A surface Si atom (bonded to 3 Si, and to F of the adsorbate; 1.3 Å below the adsorbate-free surface's top heavy atom) beside reacted ClF3 (split into Cl (on Si) and 3 × F (on Si)) on Si(100)-(2×1):H with H–Si–Si–H dimers (coverage 0.85 per nm²) was studied in r²SCAN+rVV10 (remark: other products may be lower), where its shortest bond length Si-Si equals 2.32 Å, its longest bond length Si-Si equals 2.39 Å and its bond length Si-F (to the adsorbate) equals 1.64 Å.